First-principles data

| Compound | Symmetry | System | Theory | Remark | Defect formation energy [eV] |
|---|---|---|---|---|---|
| Y2Pd6B | P4/mmm | neutral Pd vacancy (14-fold site), 36-atom cell, from the pure elements | r²SCAN+SOC | doubtful: it includes the strain energy of another functional's geometry | 0.91 |
| tetragonal La2VIr4Si3 | P-4m2, no. 115 | neutral Ir_i, 30-atom supercell, referenced to the pure elements | GGA-PBEsol | - | 2.74 |
| trigonal BaSrZn2SiSn | P3m1, no. 156 | neutral Zn_i, 24-atom supercell, referenced to the pure elements | PET-OMAD-S (machine-learned potential) | - | 0.55 |
| orthorhombic In5GaP2Sb4 | Pmm2, no. 25 | neutral Ga_P (next to 2 Ga and 2 In), 24-atom supercell, referenced to the pure elements | r²SCAN | - | 1.23 |
| tetragonal Cd2HgTe3 | P-4m2, no. 115 | neutral Te_Hg, 24-atom supercell, referenced to the pure elements | HSE | doubtful: it includes the strain energy of another functional's geometry | 1.82 |
| In4Al3P4As3 | P1 | neutral P-on-Al antisite (next to 4 P), 28-atom cell, from the pure elements | MACE-MPA-0 (machine-learned potential) | - | 2.46 |
| tetragonal YPt2Zn | P4/mmm, no. 123 | neutral v_Pt, 32-atom supercell, referenced to the pure elements | MACE-MPA-0 (machine-learned potential) | - | 1.53 |
| tetragonal Ta3Mo | P4/nmm, no. 129 | neutral v_Mo, Ta-rich limit, 32-atom supercell | optB88-vdW | doubtful: it includes the strain energy of another functional's geometry | 2.43 |
| rhombohedral Hf3Rh4In | R-3m, no. 166 | neutral v_Hf (14-fold site), 32-atom supercell, referenced to the pure elements | r²SCAN+rVV10 | doubtful: it includes the strain energy of another functional's geometry | 2.76 |
| rhombohedral Ga8P5As3 | R3m, no. 160 | neutral v_P (site 2 of 5), 48-atom supercell, referenced to the pure elements | PET-MAD-S 1.6 (machine-learned potential) | - | 3.67 |
| Sc6NbO12 | R-3 | neutral O vacancy (4-fold site), 38-atom cell, from the pure elements | MACE-MPA-0 (machine-learned potential) | - | 1.15 |
| rhombohedral Mg4Pt2PdAg | R-3m, no. 166 | neutral v_Pd, 32-atom supercell, referenced to the pure elements | BEEF-vdW | doubtful: it includes the strain energy of another functional's geometry | 1.24 |